[G0W0+BSE] rubidium lithium indium fluoride RbLi₂InF₆ (R-3): binding energy E_b of the lowest-energy direct exciton = 2.660 eV, energy of the first bright exciton = 7.348 eV, index of refraction n at a wavelength of 589 nm accounting for electron-hole attraction = 1.383
[PET-OMAD-S (machine-learned potential)] ZrNb2WC4 (R3m): average volume per atom = 11.2 Å³ per atom
[GGA-PBEsol] CsCl-type CoFe, +4.5% biaxial strain in (110), no Poisson relaxation: electronic DOS in a window of about ±0.2 eV centered on the Fermi energy = 0.783 states/eV per atom, Fermi-surface average of v_F = 3.669 10⁵ m/s, spin polarization around the Fermi energy = -60.75 %, largest single-site spin moment (m_max) = 2.810 μ_B, magnetocrystalline anisotropy energy (MAE, easy axis positive) = -0.033 meV/atom, MAE per unit volume (positive for easy-axis anisotropy) = -0.443 MJ/m³; vs expt.: unstrained Fe0.5Co0.5 (B2, Pm-3m): ordered moment = 3 μB (for Fe, ordered alloy, approximate value, polarised neutron diffraction); unstrained Fe0.5Co0.5 (alloy): magnetic anisotropy constant = -0.0068 MJ/m³ (293 K, K1)
[HSE06] tantalum platinum germanide TaPt₆Ge (P4/mmm): electronic DOS in a window of about ±0.2 eV centered on the Fermi energy = 0.398 states/eV per atom
[r²SCAN] In4SbSe3 (I4/mmm): electronic DOS in a window of about ±0.2 eV centered on the Fermi energy = 0.360 states/eV per atom
[HSEsol] intermetallic UNiSn₅ (P4/mmm): electronic DOS in a window of about ±0.2 eV centered on the Fermi energy = 0.452 states/eV per atom, spin polarization around the Fermi energy = 11.01 %, largest single-site spin moment (m_max) = 2.499 μ_B
[GGA-PBEsol] Ru12AlSi3 (P4/mmm) (remark: without LO-TO splitting): maximum zone-center phonon frequency (no LO-TO splitting) = 304 cm-1
[GGA-PBEsol] CdGeTeO₆ (P-31c): energy relative to the P312 ordering = -0.294 meV/atom
[GGA-PBEsol] intermetallic VZnHgGa (I4/mmm): longitudinal wave velocity of the polycrystalline aggregate = 4.403 km s⁻¹, polycrystalline shear wave velocity = 2.324 km s⁻¹, elastic Debye temperature θ_D = 310.9 K
[LDA] YNi₂B₂C (I4/mmm), strained +4.5% in shear between [001] and [100]: electronic DOS in a window of about ±0.2 eV centered on the Fermi energy = 0.492 states/eV per atom, E_strain = 4.337 meV/atom, stress in shear = 3.012 GPa
[r²SCAN-L] intermetallic Fe₄Pt₄Ni (I4/mmm): electronic DOS in a window of about ±0.2 eV centered on the Fermi energy = 0.964 states/eV per atom, spin polarization around the Fermi energy = -62.45 %, largest single-site spin moment (m_max) = 2.917 μ_B
[optB88-vdW] TiNi4Au (F-43m), at 10 GPa: average volume per atom = 12.0 Å³ per atom
[GGA-PBEsol] Hf5Zn4Al (P4/mmm): average volume per atom = 17.5 Å³ per atom
[GGA-PBEsol] TiNi7 (P-6m2): second-order elastic constant C33 = 388.2 GPa, second-order elastic constant C44 = 68.10 GPa, largest single-site spin moment (m_max) = 0.329 μ_B, Poisson's ratio (Hill) = 0.334, longitudinal wave velocity of the polycrystalline aggregate = 6.139 km s⁻¹, polycrystalline shear wave velocity = 3.067 km s⁻¹
[LC-ωPBE] palladium vanadium sulfide Pd₃V₂S₈ (P-3m1): calculated bandgap energy = 6.40 eV
[HSE06] hafnium scandium arsenide Hf₃ScAs₂ (P-4m2): electronic DOS in a window of about ±0.2 eV centered on the Fermi energy = 0.511 states/eV per atom
[HSE06+BSE] LiAg₂MoO₃F₃ (R3): binding energy E_b of the lowest-energy direct exciton = 1.261 eV, energy of the first bright exciton = 2.635 eV, index of refraction n at a wavelength of 589 nm accounting for electron-hole attraction = 2.085
[PBEsol+D3(BJ)] AgZn5 (P-62m) (remark: doubtful: it includes the strain energy of another functional's geometry): enthalpy of formation = -0.04 eV/atom
[rev-vdW-DF2] Bi₄Sc₄Se₈TeS₃ (Pm), in the Bi₄As₄Se₈TeS₃ lattice: mean nearest-neighbour distance = 2.737 Å, mean radius of the first coordination shell around the scandium site = 2.709 Å
[rev-vdW-DF2] AgCuBi₂O₂S₂ (P-4m2): conduction-band effective mass = 0.25 m_0
[GGA-PBEsol] intermetallic MoPd₂ (Cmcm): electronic DOS in a window of about ±0.2 eV centered on the Fermi energy = 0.545 states/eV per atom
[GGA-PBEsol] In₅AlAs₂P₄ (P1), -0.5% equibiaxial strain in (010): average volume per atom = 25.1 Å³ per atom
[HSE06] Lu₂Cu₂SrPbS₆ (Amm2), uniaxially strained by +0.75% along [100]: calculated bandgap energy = 2.57 eV
[GGA-PBEsol] intermetallic Fe₂Pt₂Pd₅ (C2/m), AFM stacking of FM (110) layers: density ρ = 13.52 g/cm³, mean nearest-neighbour distance = 2.671 Å